Calculated properties

| formula | system | theory | result |
|---|---|---|---|
| orthorhombic BaBr2 | after r2SCAN+rVV10 structural relaxation | G0W0 from r2SCAN | calculated band gap Eg 6.77 eV |
| LuRh2 Laves phase | - | r2SCAN+rVV10 | total magnetic moment per atom 0.00 μB per atom |